Si, Cl substitutional, charge +2, spin 1/2, about C2v symmetry, nucleus: Si with 4 Si at 2.35 to 2.37 Å, 3.54 Å from the atom with the most spin, mean of 2 alike | DD-PBE0 on HSE06 geometries | spin density integrated over the atom's Voronoi cell: 0.011 electrons